Simulation summary

compound & symmetry & system & observed & method & result \\
\hline
AgFLuP & R3m & - & - & PBE & mean atomic volume 17.0 Å^3/atom \\
O$_2$Ti-II & Pbcn & +2% equibiaxial strain in (100) & unstrained O2Ti (anatase, I41/amd): electron mass = 1 m_e (approximate) & LDA & conduction-band effective mass 1.79 m0 \\
O$_4$TiV & Cmmm & +1% [001] uniaxial strain, lateral dimensions fixed & - & PW91 & density of states N(E) averaged over approximately E$_F$ ± 0.2 eV 0.507 states/eV per atom; spin polarisation of the electronic states near the Fermi level 97.88 %; largest on-site spin moment 0.918 Bohr magnetons \\
O$_4$SiTe & Cmmm & - & - & PBEsol & mean atomic volume 11.0 Å^3/atom \\